{"compound": "ZrTiN(100)", "space_group": "Pmn2₁, No. 31", "system": "thickness t = 6.3 Å", "method": "r²SCAN", "density of states N(E) averaged over approximately E_F ± 0.2 eV [states/eV per atom]": 0.919}
{"compound": "HfZrRuRh(110)", "space_group": "F-43m, No. 216", "system": "thickness t = 9.1 Å", "method": "r²SCAN", "density of states N(E) averaged over approximately E_F ± 0.2 eV [states/eV per atom]": 0.510}
{"compound": "Ti₃Cu₂(101)", "space_group": "I4/mmm, No. 139", "system": "thickness t = 12.0 Å", "method": "PBEsol", "density of states N(E) averaged over approximately E_F ± 0.2 eV [states/eV per atom]": 1.206}
{"compound": "Ti₂TaZn(110)", "space_group": "P4/mmm, No. 123", "system": "thickness t = 6.8 Å", "method": "BEEF-vdW", "remark": "doubtful: the cells may differ in a second way, such as a distortion that only some of them made, so their differences needn't come from the stated change", "density of states N(E) averaged over approximately E_F ± 0.2 eV [states/eV per atom]": 1.295}
{"compound": "V₃Cu₂(001)", "space_group": "I4/mmm, No. 139", "system": "thickness t = 13.7 Å", "method": "BLYP", "density of states N(E) averaged over approximately E_F ± 0.2 eV [states/eV per atom]": 0.949}
{"compound": "LuZn₂(110)", "space_group": "Imma, No. 74", "system": "thickness t = 9.1 Å", "method": "HSE06", "density of states N(E) averaged over approximately E_F ± 0.2 eV [states/eV per atom]": 0.474}
{"compound": "YCoGe₂(100)", "space_group": "Cmcm, No. 63", "system": "thickness t = 8.2 Å", "method": "LDA", "density of states N(E) averaged over approximately E_F ± 0.2 eV [states/eV per atom]": 0.721}
{"compound": "Sc6PtSe5", "space_group": "C2/m", "system": "(010) surface, 17.2 Å film", "method": "PBEsol", "density of states N(E) averaged over approximately E_F ± 0.2 eV [states/eV per atom]": 0.446}
{"compound": "PdZrAs2", "space_group": "P4/nmm", "system": "(101) surface, 14.2 Å film", "method": "r²SCAN", "density of states N(E) averaged over approximately E_F ± 0.2 eV [states/eV per atom]": 0.484}
{"compound": "CoPt₂(100)", "space_group": "I4/mmm, No. 139", "system": "thickness t = 5.4 Å", "method": "HISS", "density of states N(E) averaged over approximately E_F ± 0.2 eV [states/eV per atom]": 0.285, "DOS spin polarization near E_F [%]": 28.88, "maximum spin magnetic moment on a single atom [μ_B]": 2.491}
{"compound": "NbIr2", "space_group": "I41/amd", "system": "(001) surface, 18.0 Å film", "method": "r²SCAN", "density of states N(E) averaged over approximately E_F ± 0.2 eV [states/eV per atom]": 0.572}
{"compound": "TmCo2Ge2", "space_group": "I4/mmm", "method": "HSE06", "density of states N(E) averaged over approximately E_F ± 0.2 eV [states/eV per atom]": 0.235, "DOS spin polarization near E_F [%]": 0.41, "maximum spin magnetic moment on a single atom [μ_B]": 1.998}